First-principles data

Crystal & Method & Remark & log10(kf/s⁻¹) at 200 °C & log10(kf/s⁻¹) at 300 °C & log10(kf/s⁻¹) at 400 °C & Common logarithm of the rate constant of the back reaction in s⁻¹ per site, at 300 °C and unit coverages \\
\hline
SiFI* → SiI* + F* on the Si-terminated NiSi2(111) surface & harmonic transition-state theory on r2SCAN+rVV10//rev-vdW-DF2 & the same calculation in rev-vdW-DF2 missed its lab check on barriers; only an estimate, as no saddle converged & 6.4 & 7.5 & 8.3 & 3.6 \\
scission of surface-bound CNH2 into surface-bound NH2 and a carbon adatom on the Si termination of Mo3Si(110) & harmonic transition-state theory on r2SCAN+rVV10//rev-vdW-DF2 & the same calculation in rev-vdW-DF2 missed its lab check on barriers & 0.2 & 2.5 & 4.2 & 2.1 \\